Computed values

- guyanaite (CrO(OH)) (Pmn2_1): G₀W₀@r2SCAN least direct gap within one spin by G0W0 from r2SCAN 3.99 eV, splitting of the conduction edge between the spins by G0W0 from r2SCAN 0.00 eV, band gap by G0W0 from r2SCAN 3.81 eV, splitting of the valence edge between the spins by G0W0 from r2SCAN 0.00 eV [lab value: CrO(OH) (phase not stated): optical gap = 3.0 eV (n-type inner layer of passive film on Cr, pH 8.5 buffer, photocurrent spectroscopy)]
- Ba2MnTeO6 (Fm-3m): G₀W₀@r2SCAN least direct gap within one spin by G0W0 from r2SCAN 2.33 eV, splitting of the conduction edge between the spins by G0W0 from r2SCAN 0.00 eV, band gap by G0W0 from r2SCAN 2.33 eV, splitting of the valence edge between the spins by G0W0 from r2SCAN 0.00 eV
- breathing pyrochlore LiGaCr4O8: G₀W₀@r2SCAN least direct gap within one spin by G0W0 from r2SCAN 3.85 eV, splitting of the conduction edge between the spins by G0W0 from r2SCAN 0.00 eV, band gap by G0W0 from r2SCAN 3.85 eV, splitting of the valence edge between the spins by G0W0 from r2SCAN 0.00 eV